near-interfacial H_i defect in an a-HfO2/a-InGaZnO4 stack, 1.0 Å into the amorphous InGaZnO4 from interface 2, bonded to 1 O at charge +1, bonded to 1 Hf + 1 In at charge -1 | hybrid DFT (HSE06) (remark: one site in one model) | M_tot (spin) for charge state +1 0.00 μB | shortest interatomic distance from the H atom to a bonded neighbour, O, charge state +1 0.965 Å | IAO partial charge on H (charge state +1) 0.33 e
regular Si-N bond near the interface of nitrided SiO2 on 4H-SiC(11-20), 0.8 Å into the 4H-SiC from interface 1, total charge 0, reaction: Si-N + H2 → Si-H + H-N | r2SCAN + harmonic transition-state theory (remark: one path at one site in one model; only H's modes are counted; no tunnelling; not checked against measurements) | H/D KIE for the forward step at 125 °C 1.3 | H/D KIE for the forward step at 400 °C 1.7 | reverse H/D kinetic isotope effect at 125 °C 3.7 | reverse H/D kinetic isotope effect at 400 °C 2.4
H interstitial defect in a low-density amorphous InGaZnO4 network (4.75 g cm⁻³) | HSE06 (relaxed in HSE06) (remark: a learned potential made the glass; not checked against measurements; the RPA puts such levels lower in energy) | (+1/-1) transition level standard deviation over samples (most stable site per charge, only hydride configurations in the -1 state) 0.14 eV | spread (σ) between samples of the ε(+1/-1) level, each charge at its own most stable site 0.13 eV
a-Ga-Zn-O (cation ratio Ga:Zn = 1:1), O atom (bonded to 2 Ga and 1 Zn; 3.96 Å from the defect) at an O vacancy (charge 0; the missing O was bonded to 3 Ga; nearest metals Ga at 1.5 Å, Ga at 1.7 Å, Ga at 2.7 Å, Zn at 3.1 Å and Zn at 3.2 Å) | HSE06 on r2SCAN geometries (remark: such values missed their lab check; a learned potential made the glass) | ¹⁷O C_Q 4.96 MHz
the gas-phase dissociative electron attachment e⁻ + Ti(NMe2)(OH)3 → Ti(NMe2)(OH)2 + OH⁻ | PBE0-D3(BJ)//ωB97X-D3(BJ) (remark: not checked against measurements) | 0 K thermochemical threshold energy 2.88 eV
pair of neutral In and Xe atoms in vacuum, lowest electronic state found, relative to the separate atoms | scalar-relativistic MP2 (remark: not checked against measurements) | pair potential V(r) at r = 3.25 Å 0.056 eV | pair potential V(r) at r = 3.5 Å -0.023 eV
an adlayer of atomic Cl on Si/Ti-terminated Ti5Si3(0001), 1.44 nm² cell | optB88-vdW//rev-vdW-DF2 (remark: not checked against measurements; the surface itself rearranges; its magnetic state may differ from rev-vdW-DF2's; the program warned about an electronic state) | E_form per adsorbate (mean, 9.7 nm⁻², Cl2(g) reference) -2.16 eV
gas-phase reaction PMe2(NHtBu) → PMe2 + NHtBu | r2SCAN-D4//PBE0-D3(BJ) (remark: not checked against measurements) | bond strength as the dissociation enthalpy at T = 298 K 287.7 kJ/mol
pristine Ru(0001), surface Ru atom (bonded to 9 Ru, and to Cl of the adsorbate; level with the adsorbate-free surface's top heavy atom; one of 6 alike) beside reacted WCl5 (split into Cl3W (on Ru) and 2 × Cl (on Ru)), coverage 0.99 per nm² | RPBE ΔSCF on r2SCAN+rVV10 geometries (remark: its lab check passed, but had no case like this; other products may be lower) | Ru 3d5/2 core-level binding energy (CLBE, Fermi-level reference, aligned to one measured peak) 279.69 eV | Ru 3d5/2 BE shift from the substrate signal -0.30 eV
gas-phase dissociation PhCF3 → C7H4F3 (SMILES FC(F)(F)c1[c]cccc1) + H, parent molecule: trifluoromethylbenzene | r2SCAN-D4//ωB97X-D3(BJ) (remark: not checked against measurements) | bond dissociation energy at 0 K 4.62 eV
diffusion of the Co self-interstitial along the coincidence interface of Si-terminated CoSi2(111) with Ta-terminated WC-type TaN(0001), matched at 7:12 surface cells, rotated by 10.9°, TaN strained by -2.2% and -2.2% | DFT (r2SCAN) (remark: this method missed its lab check; an idealized interface; may depend on the cell's width) | energy change on moving the defect from bulk CoSi2 to the boundary (negative if energetically favourable) 0.05 eV
a 4-layer stack of InSe in AbbA BccB AbbA BccB stacking, sites lettered from the bottom, anions in capitals, doped by two symmetric gates, carriers at 300 K, atoms held fixed | r2SCAN+rVV10 (remark: not checked against measurements) | fraction of carriers in layer 3 from the bottom at an electron density of 1×10¹³ cm⁻² 0.28 | fraction of carriers in layer 4 from the bottom at an electron density of 1×10¹³ cm⁻² 0.21 | fraction of carriers in layer 1 from the bottom at an electron density of 3×10¹³ cm⁻² 0.27 | fraction of carriers in layer 2 from the bottom at an electron density of 3×10¹³ cm⁻² 0.23 | fraction of carriers in layer 3 from the bottom at an electron density of 3×10¹³ cm⁻² 0.22 | fraction of carriers in layer 4 from the bottom at an electron density of 3×10¹³ cm⁻² 0.28
bare W(110) surface, reaction Ru(EtCp)2 → C14H17Ru* + H* (by C-H scission; Ru(EtCp)2 = bis(ethylcyclopentadienyl)ruthenium) at a full inhibitor layer of ethanol (bound by EtOH → C2H5O* + ½ H2; 6.7 per nm²), 1.48 nm² cell | optB88-vdW//r2SCAN+rVV10 (remark: not checked against measurements) | reaction energy with the products still adsorbed, referenced to the separated reactants 1.18 eV
hydrogen-terminated Si(111) surface with one H atom bonded to each topmost Si, reaction Si-H* + AlMe3 → Si-AlMe2* + CH4 (ligand exchange on a hydrogen-ended surface), 1.15 nm² cell | HSE06-D3(BJ)//r2SCAN+rVV10 with a CCSD(T) cluster correction (remark: not checked against measurements) | activation energy from the adsorbed state 1.30 eV | ΔE_TS (vs. separated reactants) 0.81 eV | reverse energy barrier from the product state before desorption 1.71 eV | overall kinetic barrier (largest E_later − E_earlier over all pairs of states, counting desorption) 1.30 eV
intermediate of the gas-phase ligand exchange Ir(CH2CHCHCH2)Cp + AlH3 → IrH(CH2CHCHCH2) + AlH2Cp, singlet, with both the old and the new bonds | PW6B95-D3(BJ)//ωB97X-D3(BJ) (remark: not checked against measurements) | enthalpy minus the summed enthalpies of the isolated reactants, all at 298 K -85.0 kJ/mol
H2O adsorbate on the clean (110) face of rutile-structured GeO2, coverage 0.93 per nm², intact | r2SCAN+rVV10 | net charge of the adsorbed species by Bader partitioning 0.08 e | adsorption-induced vacuum level shift -0.61 eV